At the DFT-PBEsol level, the band of the bend of OH bonded to two Hf (the higher in wavenumber of 2 such; 2 modes per cell) at the reacting site before the step O-H* + HfBr4 → O-HfBr3* + HBr on hydroxylated m-HfO2(-111) (2.3 terminal OH and 2.3 μ-OH per nm²) (computational cell 1.3 nm² in area) (remark: not checked against measurements) shows an infrared intensity (per cell, field normal to the surface) of 0.7 km/mol. At the DFT-PBEsol level, the band of the O-H stretch of hydrogen-bonded OH bonded to two Al (the higher in wavenumber of 2 such; one mode per cell) at the reacting site after the step O-H* + MoCl5 → O-MoCl4* + HCl on hydroxylated α-Al2O3(0001), with 15.3 bridging OH per nm² (1.4 nm² cell) (remark: not checked against measurements; the product may have lower forms) shows an infrared intensity (per cell, field normal to the surface) of 12 km/mol. According to rev-vdW-DF2, the band of the Mo-O stretch of O bonded to Mo (one mode per cell) at the reacting site after the step O-H* + MoOCl4 → O-MoOCl3* + HCl on α-cristobalite SiO2(101) with 4.9 single silanols per nm² (1.6 nm² cell) (remark: not checked against measurements; the product may have lower forms) has an infrared intensity (per cell, field normal to the surface) of 11 km/mol. At the r2SCAN+rVV10 level, the band of the symmetric C-H stretch of CH3 bonded to N (mixed with the C-H stretch of CH3 bonded to N; 2 modes per cell) at the reacting site after the step N-H* + HfCp(NMe2)3 → N-Hf(C5H5)(NMe2)2* + HNMe2 on β-Si3N4(0001) with 6.0 NH2/nm² and 6.0 NH/nm² (computational cell 1.5 nm² in area) (remark: not checked against measurements; the product may have lower forms) shows an infrared intensity (per cell, field normal to the surface) of 120 km/mol.